TASK on r²SCAN geometries predicts that Zn2SnO4 (P4122) with W on 12.5% of the Sn sites (1.5×10²¹ cm⁻³) (periodic array of neutral dopants, at the undoped r2SCAN lattice, no spin-orbit coupling) (remark: the same calculation in HSE06 missed its lab check; other states lie between the host-like edges) has a computed change in the band gap on doping (between the host-like band edges) of 0.153 eV.